{"formula": "a single Au adatom at a B step (with a triangular microfacet) of Rh(111)", "xc": "transition-state theory on RPBE with PBEsol's prefactor", "remark": "the same calculation in r2SCAN+rVV10 missed its lab check on barriers", "hop frequency per pathway on the terrace at 25 °C [s⁻¹]": 1.4e+10, "hop frequency per pathway on the terrace at 100 °C [s⁻¹]": 3.4e+10}
{"formula": "single Mn adatom at a square-microfacet (A-type) step on the Au(111) surface", "xc": "transition-state theory on PBEsol with r2SCAN+rVV10's prefactor", "remark": "the same calculation in r2SCAN+rVV10 missed its lab check on barriers", "hop frequency per pathway on the terrace at 25 °C [s⁻¹]": 4.4e+10}